* diffusion of the pair of substitutional S and a vacancy on Al sites along the coincidence interface of Al3Sc(111) with N-terminated TiN(111), matched at 1:4 surface cells, rotated by 0°, TiN strained by -3.4% and -3.4%: DFT-r2SCAN (remark: this method missed its lab check; an idealized interface) defect segregation energy, E_seg, from the Al3Sc bulk to the boundary (negative for attraction) -0.80 eV
* diffusion of the pair of substitutional P and a vacancy on Al sites along the Σ11 (113)[1-10] symmetric tilt grain boundary in L12 Al3Sc: RPBE (remark: not checked against measurements) defect segregation energy, E_seg, from the Al3Sc bulk to the boundary (negative for attraction) -0.56 eV